compound  symmetry  case  method  remark  electron affinity [eV]
Sr3Cd2P4  C2/m  (010) surface, 6.4 Å film  PBEsol  doubtful: the cells may differ in a second way, such as a distortion that only some of them made, so their differences needn't come from the stated change  3.32
Sn3S4Se2  -  neutral Sn vacancy in a sheet, 36-atom cell  HSE06  doubtful  4.87